Task: estimate the HSE06 result for Hᵢ in monoclinic ordered Hf₀.₅Zr₀.₅O₂ (Pc) (net spin 0 μB at charge +1 and 1 μB at charge 0) (remark: one charge is never the lowest (negative U); such values missed their lab check).
Answer: relaxation energy (charge +1, from the geometry of charge 0) 1.21 eV, Huang Rhys factor (charge +1, from the geometry of charge 0) 24, effective phonon energy (charge +1, along the +1/0 configuration coordinate) 45 meV and effective phonon energy (charge 0, along the +1/0 configuration coordinate) 42 meV

Q: What does RPBE on rescaled r²SCAN geometries give for a free-standing 1.84 nm thick (110) film of CuAl2 (I4/mcm) (17 atomic layers, both faces Al-terminated and cut 1.35 Å above the next Al layer, with 4.9 F atoms/nm² adsorbed in an ordered layer on the top face) (remark: not checked against measurements)?
A: The adsorption energy per F atom (against ½ F2, negative if bound, without zero-point energy) is -4.35 eV.

Task: estimate the r²SCAN result for an In atom (bonded to 6 O; 3.64 Å from the defect) at interstitial H (charge -1; as a hydroxyl; nearest metals Zn at 2.2 Å, Zn at 2.3 Å, In at 2.5 Å, In at 2.6 Å and In at 2.6 Å) in amorphous InZnO_x (In/Zn = 1/3) (remark: such values missed their lab check, which had only other elements; a learned potential made the glass; it may ionize in a larger cell; metals trap two of the electrons, and in HSE06 such forms are almost never as stable as charge +1; includes a lasting rearrangement of the glass).
Answer: quadrupole coupling C_Q of ¹¹⁵In -73 MHz and field-gradient asymmetry η 0.58

Task: estimate the HSE06-D3(BJ)//r²SCAN+rVV10 result for the reaction OH* + aniline → NHPh* + H2O (surface group's replacement) on hydroxylated α-Al2O3(0001), with 15.3 bridging OH per nm² (1.37 nm² cell) (remark: not checked against measurements; a higher saddle may lie on the way; a lower path may exist; the product isn't quite the equation's).
Answer: activation barrier (from the adsorbed state) 3.00 eV, transition-state energy (relative to the separated reactants) 2.21 eV, reverse barrier (from the adsorbed products) 0.80 eV and overall barrier (largest rise from any state to a later one, desorption included) 3.37 eV

Q: What does HSE06 (partly with r²SCAN force constants) + T-matrix and Boltzmann transport give for Hf_C in β-silicon carbide (charge +2, Hf relaxed off the site, like an interstitial beside a vacancy, no free-carrier scattering, 1e20 defects/cm³) (remark: the same calculation in r2SCAN missed its lab check on dopants that give free carriers; the defect's scattering is probably a little low; from a small supercell, whose images affect the defect strongly)?
A: The mean phonon-defect scattering rate (2 THz) is 4.6 ns⁻¹, the mean phonon-defect scattering rate (3 THz) is 67 ns⁻¹, the mean phonon-defect scattering rate (4 THz) is 800 ns⁻¹, the mean phonon-defect scattering rate (6 THz) is 330 ns⁻¹, the mean phonon-defect scattering rate (8 THz) is 230 ns⁻¹ and the mean phonon-defect scattering rate (12 THz) is 220 ns⁻¹.

Task: estimate the B3LYP-D4/C-PCM result for the third transition state in the aqueous cleavage of the Ge-O bond of GeCl2(OH)-OGeH3 (a cluster model of GeO2) by F⁻ (3 further explicit waters, etchant at 1 mol/L, associative path; at this point: 3 H transfers).
Answer: Ge-O distance (bond to the leaving group) 1.863 Å and magnitude of the imaginary frequency 652 cm-1

Task: estimate the r²SCAN ΔSCF on r²SCAN+rVV10 geometries result for an S atom (bonded to N of the surface; accepting 2 H bonds from N) of adsorbed atomic S on Si₃N₄(0001) (β phase, NH₂: 6.0 nm⁻², NH: 6.0 nm⁻²) (coverage 0.67 per nm²) (remark: not checked against measurements; at best metastable, as a reacted form is lower).
Answer: core-level S 2p3/2 binding-energy shift (relative to S bonded to 2 H in gaseous H2S) -5.06 eV, initial-state part of the S 2p3/2 shift (relative to S bonded to 2 H in gaseous H2S) -2.79 eV and final-state (screening) part of the S 2p3/2 shift (relative to S bonded to 2 H in gaseous H2S) -2.27 eV

Task: estimate the r²SCAN result for Ta-site Pd in amorphous Ta₅₀Si₂₀N₃₀ (mean over sites) (remark: not checked against measurements; a learned potential made the glass; sites were chosen for an easy hop of the host's atom).
Answer: binding energy to a neighbouring Ta vacancy (positive if they attract) 0.16 eV, barrier to hop into a neighbouring Ta vacancy 0.56 eV and activation energy of the vacancy hop relative to Ta's own (barrier difference less binding) -1.37 eV